ordered Ge0.25Si0.75O2 (P-4, #81) was studied in GLLB-SC (remark: doubtful), where its direction-averaged hole mass m_h (harmonic mean) equals 6.914 m0. Within r2SCAN+D3(BJ), Sb4S3Se3 (Pm) (+0.5% uniaxial strain along [010]) is found to have a direction-averaged hole mass m_h (harmonic mean) of 0.866 m0. ordered InAl0.5Ga0.5S3 (R3, #146) was studied in GGA-PBEsol, where its direction-averaged hole mass m_h (harmonic mean) equals 0.646 m0. pyrophanite (MnTiO3) (R-3, #148) (biaxial ε_∥ = -4.5%, (0001) plane) was studied in revTPSS, where its direction-averaged hole mass m_h (harmonic mean) equals 1.933 m0 and its largest local spin magnetic moment μ_spin equals 4.294 μ_B. Experimentally, unstrained MnTiO3 (R-3) has an ordered moment of 4.6 μB (for Mn, neutron diffraction). ordered AlP0.5As0.25Sb0.25 (Pmm2, #25) (under an applied pressure of 1.5 GPa) was studied in GGA-PBE, where its direction-averaged hole mass m_h (harmonic mean) equals 0.365 m0. Within AM05, HfGeSi2O8 (Imm2, #44) is found to have a direction-averaged hole mass m_h (harmonic mean) of 1.592 m0. Within r²SCAN, rosiaite-type PbSb2O6 (biaxial ε_∥ = +0.8%, (10-10) plane) is found to have a direction-averaged hole mass m_h (harmonic mean) of 0.683 m0, a ΔE vs. the undeformed cell of 0.967 meV atom⁻¹ and an average in-plane stress (σ_xx + σ_yy)/2 (tensile > 0) of 1.317 GPa. CsPbClBr2 (P4/mmm, #123) (-3% uniaxial strain parallel to [100]) was studied in DFT-LDA, where its direction-averaged hole mass m_h (harmonic mean) equals 0.100 m0, its ΔE vs. the undeformed cell equals 7.762 meV atom⁻¹ and its σ (uniaxial, tension positive) equals -2.335 GPa. Within PBE+D3(BJ), Zn2SO4 (P2/c, #13) (biaxial ε_∥ = +1.5%, (001) plane) is found to have a direction-averaged hole mass m_h (harmonic mean) of 0.679 m0, a ΔE vs. the undeformed cell of 1.252 meV atom⁻¹ and an average in-plane stress (σ_xx + σ_yy)/2 (tensile > 0) of 1.181 GPa. Within PBEsol+U, ordered PbHf0.5Ti0.5O3 (P4mm, #99) ((100) biaxial strain, ε_∥ = +1.5%, ε_⊥ = 0) is found to have a direction-averaged hole mass m_h (harmonic mean) of 0.556 m0, a ΔE vs. the undeformed cell of 5.085 meV atom⁻¹ and an average in-plane stress (σ_xx + σ_yy)/2 (tensile > 0) of 3.861 GPa. Within rev-vdW-DF2, ordered GeS0.25Se0.5Te0.25 (Pm, #6) (-2% uniaxial strain parallel to [010]) is found to have a direction-averaged hole mass m_h (harmonic mean) of 0.760 m0, a ΔE vs. the undeformed cell of 1.634 meV atom⁻¹ and a σ (uniaxial, tension positive) of -1.063 GPa. Within WC, Pb2ZnO3 (C2/m) (on the lattice of Sn2ZnO3) (remark: doubtful) is found to have a direction-averaged hole mass m_h (harmonic mean) of 0.931 m0.